Calculated properties

At the transition-state theory on r2SCAN+rVV10 level, a single Ir adatom at a B step (with a triangular microfacet), with Sn in every second site of its edge, of Ir(111) (remark: this method missed its lab check on barriers; the search for paths was incomplete; the adatom is metastable, as it's lower once it enters or rearranges the surface; a saddle lies slightly off the traced path; the added element's arrangement is assumed) shows a k_hop,down per path (T = 25 °C) of 0.00033 s⁻¹ and a k_hop,down per path (T = 250 °C) of 1900 s⁻¹.
At the transition-state theory on r2SCAN+rVV10 level, a single Bi adatom at a close-packed step of Al(100) (remark: this method missed its lab check on barriers) shows a k_hop,down per path (T = 25 °C) of 0.00094 s⁻¹, a k_hop,down per path (T = 100 °C) of 1.0 s⁻¹, a k_hop,down per path (T = 250 °C) of 3100 s⁻¹ and a k_hop,down per path (T = 400 °C) of 260000 s⁻¹.
At the transition-state theory on RPBE with PBEsol's prefactor level, an individual Sb adatom at the Rh(111) B-step with triangular microfacets (remark: the same calculation in r2SCAN+rVV10 missed its lab check on barriers) shows a k_hop,down per path (T = 25 °C) of 63 s⁻¹, a k_hop,down per path (T = 100 °C) of 8000 s⁻¹, a k_hop,down per path (T = 250 °C) of 2e+06 s⁻¹ and a k_hop,down per path (T = 400 °C) of 4.3e+07 s⁻¹.
According to transition-state theory on PBEsol, a single Ag adatom at an A step (with a square microfacet) of Pd(111) (remark: the same calculation in r2SCAN+rVV10 missed its lab check on barriers) has a k_hop,down per path (T = 25 °C) of 46000 s⁻¹, a k_hop,down per path (T = 100 °C) of 1.5e+06 s⁻¹, a k_hop,down per path (T = 250 °C) of 7.9e+07 s⁻¹ and a k_hop,down per path (T = 400 °C) of 7.1e+08 s⁻¹.
According to transition-state theory on RPBE with r2SCAN+rVV10's prefactor, a single Sb adatom at a B step (with a triangular microfacet) of Au(111) (remark: the same calculation in r2SCAN+rVV10 missed its lab check on barriers) has a k_hop,down per path (T = 25 °C) of 43 s⁻¹, a k_hop,down per path (T = 100 °C) of 6400 s⁻¹, a k_hop,down per path (T = 250 °C) of 1.9e+06 s⁻¹ and a k_hop,down per path (T = 400 °C) of 4.5e+07 s⁻¹.
According to transition-state theory on r2SCAN+rVV10 with PBEsol's prefactor, an individual Au adatom at the Ru(0001) B-step with triangular microfacets (remark: this method missed its lab check on barriers; the program warned about an electronic state; the slab's magnetism may be an artefact) has a k_hop,down per path (T = 25 °C) of 110000 s⁻¹, a k_hop,down per path (T = 100 °C) of 2.7e+06 s⁻¹, a k_hop,down per path (T = 250 °C) of 1.1e+08 s⁻¹ and a k_hop,down per path (T = 400 °C) of 8.2e+08 s⁻¹.
According to transition-state theory on RPBE with r2SCAN+rVV10's prefactor, a single Al atom adsorbed at an A-type, square-microfaceted step of Zn(0001) (remark: the same calculation in r2SCAN+rVV10 missed its lab check on barriers; the adatom is metastable, as it's lower once it enters or rearranges the surface; only a scale, as the barrier is under 3 kT) has a k_hop,down per path (T = 400 °C) of 1.8e+11 s⁻¹.
At the transition-state theory on PBEsol with r2SCAN+rVV10's prefactor level, an individual Cu adatom at the Mg(0001) B-step with triangular microfacets (remark: the same calculation in r2SCAN+rVV10 missed its lab check on barriers; the adatom is metastable, as it's lower once it enters or rearranges the surface) shows a k_hop,down per path (T = 25 °C) of 850000 s⁻¹, a k_hop,down per path (T = 100 °C) of 1.7e+07 s⁻¹, a k_hop,down per path (T = 250 °C) of 5.2e+08 s⁻¹ and a k_hop,down per path (T = 400 °C) of 3.4e+09 s⁻¹.
At the transition-state theory on PBEsol with r2SCAN+rVV10's prefactor level, an individual Au adatom at the Os(0001) B-step with triangular microfacets (remark: the same calculation in r2SCAN+rVV10 missed its lab check on barriers) shows a k_hop,down per path (T = 25 °C) of 1.3e+06 s⁻¹, a k_hop,down per path (T = 100 °C) of 2e+07 s⁻¹, a k_hop,down per path (T = 250 °C) of 4.5e+08 s⁻¹ and a k_hop,down per path (T = 400 °C) of 2.5e+09 s⁻¹.
According to transition-state theory on RPBE, a single Hf adatom at a close-packed step of Ni(100) (remark: the same calculation in r2SCAN+rVV10 missed its lab check on barriers; the adatom is metastable, as it's lower once it enters or rearranges the surface) has a k_hop,down per path (T = 25 °C) of 2e-12 s⁻¹, a k_hop,down per path (T = 100 °C) of 1.3e-07 s⁻¹, a k_hop,down per path (T = 250 °C) of 0.040 s⁻¹ and a k_hop,down per path (T = 400 °C) of 43 s⁻¹.
According to transition-state theory on r2SCAN+rVV10 with PBEsol's prefactor, a single Sb adatom at a B step (with a triangular microfacet) of Pt(111) (remark: this method missed its lab check on barriers; the slab's magnetism may be an artefact) has a k_hop,down per path (T = 25 °C) of 29 s⁻¹, a k_hop,down per path (T = 100 °C) of 4400 s⁻¹, a k_hop,down per path (T = 250 °C) of 1.4e+06 s⁻¹ and a k_hop,down per path (T = 400 °C) of 3.3e+07 s⁻¹.
According to transition-state theory on r2SCAN+rVV10, a single Zn adatom at a close-packed step on vicinal Cu(100) (remark: this method missed its lab check on barriers) has a k_hop,down per path (T = 25 °C) of 18000 s⁻¹, a k_hop,down per path (T = 100 °C) of 900000 s⁻¹, a k_hop,down per path (T = 250 °C) of 7.7e+07 s⁻¹ and a k_hop,down per path (T = 400 °C) of 9e+08 s⁻¹.
According to transition-state theory on PBEsol, a single Sb adatom at a close-packed step of Ta(110) (remark: the same calculation in r2SCAN+rVV10 missed its lab check on barriers) has a k_hop,down per path (T = 25 °C) of 2.3e-05 s⁻¹, a k_hop,down per path (T = 100 °C) of 0.058 s⁻¹, a k_hop,down per path (T = 250 °C) of 440 s⁻¹ and a k_hop,down per path (T = 400 °C) of 63000 s⁻¹.
According to transition-state theory on r2SCAN+rVV10, an individual Ta adatom at the Re(0001) B-step with triangular microfacets (remark: this method missed its lab check on barriers) has a k_hop,down per path (T = 25 °C) of 2.2e-16 s⁻¹, a k_hop,down per path (T = 100 °C) of 9.3e-11 s⁻¹, a k_hop,down per path (T = 250 °C) of 0.00025 s⁻¹ and a k_hop,down per path (T = 400 °C) of 0.89 s⁻¹.
According to transition-state theory on RPBE with r2SCAN+rVV10's prefactor, a single Co atom adsorbed at an A-type, square-microfaceted step of Ag(111) (remark: the same calculation in r2SCAN+rVV10 missed its lab check on barriers) has a k_hop,down per path (T = 25 °C) of 180000 s⁻¹, a k_hop,down per path (T = 100 °C) of 4.9e+06 s⁻¹, a k_hop,down per path (T = 250 °C) of 2.1e+08 s⁻¹ and a k_hop,down per path (T = 400 °C) of 1.7e+09 s⁻¹.